{"compound": "TiSiO₄", "space_group": "Cmmm, orthorhombic", "method": "PBEsol+U", "remark": "without LO-TO splitting", "highest optical phonon frequency at Γ [cm-1]": 855}
{"compound": "MgSnGe₂O₄", "space_group": "I4mm, tetragonal", "system": "under 1.5 GPa pressure", "method": "rev-vdW-DF2", "lattice parameter a [Å]": 3.711, "lattice parameter c [Å]": 17.49, "ρ_calc [g/cc]": 4.857, "nearest-neighbor distance averaged over all atoms [Å]": 2.049, "minimum first-shell distance around Mg [Å]": 1.961, "maximum first-shell bond length around magnesium [Å]": 1.961}
{"compound": "ordered W₀.₅Mo₀.₅Se₂", "system": "free-standing 2D crystal", "method": "DFT (PBE)", "ionization potential (IP) [eV]": 5.20}
{"compound": "SnSi₅C₆", "space_group": "P3m1, trigonal", "method": "HSE06@PBE", "calculated E_gap [eV]": 1.64}